Computed values

| formula | symmetry | system | functional | remark | ΔE_overall per atom removed [eV] |
|---|---|---|---|---|---|
| HfF₄(s) | C2/c | etch reaction HfF4(s) + 4 iPrOH(g) → Hf(OiPr)4(g) + 4 HF(g) | ωB97M-V//r²SCAN+rVV10 | only r2SCAN+rVV10 has a lab check's verdict | 4.41 |
| MgCl₂ (101̄4) | - | reaction Mg* + 2 Cl* + Hdmae(g) → Mg vacancy + MgCl(dmae)(g) + HCl(g) (dmae = 2-dimethylaminoethoxide) at a top Mg atom (originally bonded to 5 Cl), A = 1.56 nm² per surface cell | HSE06-D3(BJ)//r²SCAN+rVV10 | r2SCAN+rVV10 missed its lab check on which materials etch | 3.49 |
| SrF₂ (111) | - | reaction Sr* + 2 F* + 2 CH3OH(g) → Sr vacancy + Sr(OCH3)2(g) + 2 HF(g) at a top Sr atom (originally bonded to 7 F), A = 1.29 nm² per surface cell | r²SCAN+rVV10 | this method missed its lab check on which materials etch | 8.21 |
| MnCl₂ (101̄4) | - | reaction Mn* + 2 Cl* + 2 HNMe2(g) → Mn vacancy + Mn(NMe2)2(g) + 2 HCl(g) at a top Mn atom (originally bonded to 5 Cl), A = 1.58 nm² per surface cell | ωB97M-V//r²SCAN+rVV10 | r2SCAN+rVV10 missed its lab check on which materials etch | 6.02 |
| β-ZrF₄ (1̄11) surface | - | reaction Zr* + 4 F* + 4 HBr(g) → Zr vacancy + ZrBr4(g) + 4 HF(g) at a top Zr atom (originally bonded to 6 F), A = 1.80 nm² per surface cell | ωB97M-V//r²SCAN+rVV10 | r2SCAN+rVV10 missed its lab check on which materials etch | 3.59 |
| GaF3(01-12) at its sixfold site | - | reaction Ga* + 3 F* + 3 H(Me2amd)(g) → Ga vacancy + Ga(Me2amd)3(g) + 3 HF(g) (Me2amd = N,N'-dimethylacetamidinate) at a top Ga atom (originally bonded to 6 F), 2.01 nm² cell | ωB97M-V//r²SCAN+rVV10 | r2SCAN+rVV10 missed its lab check on which materials etch | 4.50 |
| F-covered monoclinic HfO₂(1̄11), 18.3 F atoms/nm² | - | reaction Hf* + 4 F* + 2 N2H4(g) → Hf vacancy + HfF4(N2H4)2(g) at a top Hf atom (originally bonded to 6 F; already out on the surface, 6.3 Å from its lattice site), rebuilt surface, 1.31 nm² simulation cell | HSE06-D3(BJ)//r²SCAN+rVV10 | not checked against measurements; the surface has many rebuilt forms, and lower ones may exist; the surface is metastable, as it has a lower form | 0.31 |
| ScF₃(100) slab at its fivefold-coordinated site | - | reaction Sc* + 3 F* + 2 CF3COOH(g) → Sc vacancy + ScF(CF3COO)2(g) + 2 HF(g) at a top Sc atom (originally bonded to 5 F), A = 1.62 nm² per surface cell | RPBE//r²SCAN+rVV10 | r2SCAN+rVV10 missed its lab check on which materials etch; includes a rearrangement of the surface; the vacancy's form may be peculiar to r2SCAN+rVV10 | 4.53 |
| fluorinated anatase TiO₂(101) (10.3 F nm⁻²) | - | reaction Ti* + 4 F* + 2 NH3(g) → Ti vacancy + TiF4(NH3)2(g) at a top Ti atom (originally bonded to 4 O and 2 F), A = 1.16 nm² per surface cell | RPBE//r²SCAN+rVV10 | not checked against measurements | 0.42 |
| CdF2(111) | - | reaction Cd* + 2 F* + 2 HCOOH(g) → Cd vacancy + Cd(HCOO)2(g) + 2 HF(g) at a top Cd atom (originally bonded to 7 F), 1.50 nm² cell | RPBE//r²SCAN+rVV10 | r2SCAN+rVV10 missed its lab check on which materials etch | 1.92 |
| CaF₂ (111) | - | reaction Ca* + 2 F* + 2 HCOOH(g) → Ca vacancy + Ca(HCOO)2(g) + 2 HF(g) at a top Ca atom (originally bonded to 7 F), A = 1.52 nm² per surface cell | rev-vdW-DF2//r²SCAN+rVV10 | r2SCAN+rVV10 missed its lab check on which materials etch | 5.22 |
| La₂O₃(s) | P-3m1 | etch reaction 1/2 La2O3(s) + 3 HCl(g) + CO(g) → LaCl3(CO)(g) + 1.5 H2O(g) | RPBE//r²SCAN+rVV10 | only r2SCAN+rVV10 has a lab check's verdict | -0.89 |
| LaCl₃ (101̄0) | - | reaction La* + 3 Cl* + 2 NH3(g) → La vacancy + LaCl(NH2)2(g) + 2 HCl(g) at a top La atom (originally bonded to 8 Cl), A = 1.96 nm² per surface cell | ωB97M-V//r²SCAN+rVV10 | r2SCAN+rVV10 missed its lab check on which materials etch | 8.29 |
| fluorine-terminated rutile SnO₂(110) at 9.3 F nm⁻² | - | reaction Sn* + 4 F* + 3 SiI4(g) → Sn vacancy + SnFI3(g) + 3 SiFI3(g) at a top Sn atom (originally bonded to 5 O and 1 F), A = 1.29 nm² per surface cell | HSE06-D3(BJ)//r²SCAN+rVV10 | r2SCAN+rVV10 missed its lab check on which materials etch; sensitive to the slab's thickness | 2.24 |